transition-state theory with Eckart tunneling on PBE0-D3(BJ)//ωB97X-D3(BJ) gives the gas-phase reaction RuCp2 + SiCl(OSiH3)3 → RuCpCl + Si(OSiH3)3(cyclo[CHCHCHCHCH]) (second reactant: a molecular model of a chloride; surface modeled: silica) (remark: not checked against measurements) a log10 of the rate constant in cm³ molecule⁻¹ s⁻¹ (100 °C, high-pressure limit) of -47.7, a log10 of the rate constant in cm³ molecule⁻¹ s⁻¹ (200 °C, high-pressure limit) of -41.1, a log10 of the rate constant in cm³ molecule⁻¹ s⁻¹ (300 °C, high-pressure limit) of -36.8 and a log10 of the rate constant in cm³ molecule⁻¹ s⁻¹ (400 °C, high-pressure limit) of -33.7.
transition-state theory with Eckart tunneling on r2SCAN-D4//ωB97X-D3(BJ) predicts that the gas-phase oxidative addition RhCl(PF3) + H2O → RhH(OH)Cl(PF3) (remark: the same calculation in ωB97M-V missed its lab check on rates; needs a change of spin, so may be far slower; may be far slower at low pressure) has a log10 of the rate constant in cm³ molecule⁻¹ s⁻¹ (100 °C, singlet path, high-pressure limit) of -11.5, a log10 of the rate constant in cm³ molecule⁻¹ s⁻¹ (200 °C, singlet path, high-pressure limit) of -11.9, a log10 of the rate constant in cm³ molecule⁻¹ s⁻¹ (300 °C, singlet path, high-pressure limit) of -12.2 and a log10 of the rate constant in cm³ molecule⁻¹ s⁻¹ (400 °C, singlet path, high-pressure limit) of -12.3.
transition-state theory with Eckart tunneling on ωB97M-V//ωB97X-D3(BJ) gives the exchange reaction SnCl<sub>2</sub>(g) + Si<sub>2</sub>H<sub>6</sub>(g) → SnHCl(g) + SiH<sub>3</sub>SiH<sub>2</sub>Cl(g) (remark: not checked against measurements) a log10 of the rate constant in cm³ molecule⁻¹ s⁻¹ (100 °C, high-pressure limit) of -25.2, a log10 of the rate constant in cm³ molecule⁻¹ s⁻¹ (200 °C, high-pressure limit) of -22.9, a log10 of the rate constant in cm³ molecule⁻¹ s⁻¹ (300 °C, high-pressure limit) of -21.4 and a log10 of the rate constant in cm³ molecule⁻¹ s⁻¹ (400 °C, high-pressure limit) of -20.3.
transition-state theory with Eckart tunneling on ωB97M-V//ωB97X-D3(BJ) gives the gas-phase reaction Ru(C2H5)Cp(CO) + B(OH)(OSiH3)2 → RuH(OB(OSiH3)2)(C2H5)Cp(CO) (second reactant: a molecular model of boron's hydroxyl; surface modeled: silica) (remark: not checked against measurements) a log10 of the rate constant in cm³ molecule⁻¹ s⁻¹ (100 °C, high-pressure limit) of -27.7, a log10 of the rate constant in cm³ molecule⁻¹ s⁻¹ (200 °C, high-pressure limit) of -25.3, a log10 of the rate constant in cm³ molecule⁻¹ s⁻¹ (300 °C, high-pressure limit) of -23.7 and a log10 of the rate constant in cm³ molecule⁻¹ s⁻¹ (400 °C, high-pressure limit) of -22.6.